Within harmonic transition-state theory on rev-vdW-DF2, the process Mo(NH2)F4(a) → Mo(HF)(NH)F3(a) on a β-Mo2N(001) slab terminated by Mo/N (remark: this method missed its lab check on barriers) is found to have a log10 of the forward rate constant in s⁻¹ (200 °C) of -0.9, a log10 of the forward rate constant in s⁻¹ (300 °C) of 1.6, a log10 of the forward rate constant in s⁻¹ (400 °C) of 3.3 and a log10 of the backward rate constant in s⁻¹ (300 °C) of 9.5.
the reaction Ti(HN(CH3)2)Cp(NH)* → TiCp(NH)* + HN(CH3)2* on N/Ti-terminated TiN(100) was studied in harmonic transition-state theory on RPBE//rev-vdW-DF2 (remark: no saddle, as the path falls straight to the products), where its log10 of the forward rate constant in s⁻¹ (200 °C) equals 12.7, its log10 of the forward rate constant in s⁻¹ (300 °C) equals 12.9, its log10 of the forward rate constant in s⁻¹ (400 °C) equals 13.0 and its log10 of the backward rate constant in s⁻¹ (300 °C, per site at unit coverages) equals 8.7.
Ru(c-CH2CHCHCHCHCH)(C6H6)* → Ru(C6H6)* + c-CH2CHCHCHCHCH* on Ru(0001) was studied in harmonic transition-state theory on RPBE//rev-vdW-DF2 (remark: the barrier may be far too high, as the path may not begin at the reactant's lowest pose), where its log10 of the forward rate constant in s⁻¹ (200 °C) equals 12.5, its log10 of the forward rate constant in s⁻¹ (300 °C) equals 12.8, its log10 of the forward rate constant in s⁻¹ (400 °C) equals 13.1 and its log10 of the backward rate constant in s⁻¹ (300 °C, per site at unit coverages) equals 0.1.
Within harmonic transition-state theory on r2SCAN+rVV10//rev-vdW-DF2, the reaction N2H4* → 2 NH2* on Ir(111) precovered with 13.6 F per nm² (1.03 nm² cell) (remark: the same calculation in rev-vdW-DF2 missed its lab check on clean surfaces' barriers; no saddle, and the path may rise further) is found to have a log10 of the forward rate constant in s⁻¹ (200 °C) of 4.3, a log10 of the forward rate constant in s⁻¹ (300 °C) of 6.0, a log10 of the forward rate constant in s⁻¹ (400 °C) of 7.2 and a log10 of the backward rate constant in s⁻¹ (300 °C, per site at unit coverages) of 7.2.
Within harmonic transition-state theory on r2SCAN+rVV10//rev-vdW-DF2, the Al(C2H5)3Cl + RuCl3 → Al(C2H5)2Cl + Ru(C2H5)Cl3 reaction with all species adsorbed on Al-terminated RuAl(100) (remark: the same calculation in rev-vdW-DF2 missed its lab check on barriers; a pose with a barely broken bond is lower; a bond is so stretched that an adsorbate may be little more than its pieces; close to its periodic image, so may depend on the cell's size; the barrier may be far too high, as the path may not begin at the reactant's lowest pose; only an estimate, as no saddle converged) is found to have a log10 of the forward rate constant in s⁻¹ (200 °C, per site at unit coverages) of 1.7, a log10 of the forward rate constant in s⁻¹ (300 °C, per site at unit coverages) of 3.1 and a log10 of the forward rate constant in s⁻¹ (400 °C, per site at unit coverages) of 4.2.
SiH4(ad) → SiH3(ad) + H(ad) on Ni/Si-terminated NiSi(111) precovered with 2.6 × 10¹⁴ Si atoms/cm² (1.16 nm² cell) was studied in harmonic transition-state theory on rev-vdW-DF2 (remark: this method missed its lab check on clean surfaces' barriers), where its log10 of the forward rate constant in s⁻¹ (200 °C) equals 8.1, its log10 of the forward rate constant in s⁻¹ (300 °C) equals 8.5, its log10 of the forward rate constant in s⁻¹ (400 °C) equals 8.9, its log10 of the backward rate constant in s⁻¹ (300 °C, per site at unit coverages) equals 3.6 and its log10 of the reaction probability per collision from the gas (300 °C) equals -3.0.
Within harmonic transition-state theory on RPBE//rev-vdW-DF2, BBr3* dissociation to BBr2* + Br* at the (111) surface of molybdenum (remark: a reactant or product has no intact minimum) is found to have a log10 of the forward rate constant in s⁻¹ (200 °C) of 12.6, a log10 of the forward rate constant in s⁻¹ (300 °C) of 12.6, a log10 of the forward rate constant in s⁻¹ (400 °C) of 12.6 and a log10 of the reaction probability per collision from the gas (300 °C) of 0.0.
the reaction Ru(dmbd)(CO)3* → Ru(CH3C(CH)C(CH2)CH3)(CO)3* + H* on Ru/Si-terminated CsCl-type RuSi(110) precovered with 1.2 dmbd per nm² (1.7 nm² cell, dmbd: 2,3-dimethylbutadiene) was studied in harmonic transition-state theory on r2SCAN+rVV10//rev-vdW-DF2 (remark: the same calculation in rev-vdW-DF2 missed its lab check on clean surfaces' barriers; may be too fast, as any rise to the separated fragments isn't counted), where its log10 of the forward rate constant in s⁻¹ (200 °C) equals 2.3, its log10 of the forward rate constant in s⁻¹ (300 °C) equals 4.1, its log10 of the forward rate constant in s⁻¹ (400 °C) equals 5.4 and its log10 of the reaction probability per collision from the gas (300 °C, if the layer doesn't block it) equals -6.6.
the elementary step SiCl3OCH(CH2N(CH3)2)(CH3)* → SiCl3* + dmap* over Si-terminated NiSi2(111) (dmap: 1-dimethylamino-2-propoxide) was studied in harmonic transition-state theory on r2SCAN+rVV10//rev-vdW-DF2 (remark: the same calculation in rev-vdW-DF2 missed its lab check on barriers; a lower path, on which other bonds change too, may exist; only an estimate, as no saddle converged), where its log10 of the forward rate constant in s⁻¹ (200 °C) equals -6.1, its log10 of the forward rate constant in s⁻¹ (300 °C) equals -2.8, its log10 of the forward rate constant in s⁻¹ (400 °C) equals -0.6, its log10 of the backward rate constant in s⁻¹ (300 °C, per site at unit coverages) equals -10.0 and its log10 of the reaction probability per collision from the gas (300 °C) equals -11.1.
the reaction AlH3(N(CH3)3)* → AlH2(N(CH3)3)* + H* on Al-terminated θ-CuAl2(001) precovered with 2.2 acac per nm² (1.83 nm² cell, acac: acetylacetonate) was studied in harmonic transition-state theory on r2SCAN+rVV10//rev-vdW-DF2 (remark: the same calculation in rev-vdW-DF2 missed its lab check on clean surfaces' barriers; the surface itself rearranges; the layer rearranges into a higher form than its reference, and a lower one may exist; the layer has a lower arrangement that the search missed; the barrier may be too high, as the path starts above the reactants' lowest state; may be too fast, as any rise to the separated fragments isn't counted), where its log10 of the forward rate constant in s⁻¹ (200 °C) equals 0.8, its log10 of the forward rate constant in s⁻¹ (300 °C) equals 2.9 and its log10 of the forward rate constant in s⁻¹ (400 °C) equals 4.5.
Within harmonic transition-state theory on rev-vdW-DF2, C2H5* → CH3* + CH2* on Si-terminated tetragonal MoSi2(112) (remark: this method missed its lab check on barriers) is found to have a log10 of the forward rate constant in s⁻¹ (200 °C) of -13.2, a log10 of the forward rate constant in s⁻¹ (300 °C) of -8.6, a log10 of the forward rate constant in s⁻¹ (400 °C) of -5.4 and a log10 of the backward rate constant in s⁻¹ (300 °C, per site at unit coverages) of -9.1.
Within harmonic transition-state theory on r2SCAN+rVV10//rev-vdW-DF2, HCO* dissociation to CH* + O* at the (211) surface of rhodium (remark: the same calculation in rev-vdW-DF2 missed its lab check on barriers; the slab's lower magnetic state isn't used) is found to have a log10 of the forward rate constant in s⁻¹ (200 °C) of 4.9, a log10 of the forward rate constant in s⁻¹ (300 °C) of 6.3, a log10 of the forward rate constant in s⁻¹ (400 °C) of 7.3 and a log10 of the backward rate constant in s⁻¹ (300 °C, per site at unit coverages) of 2.8.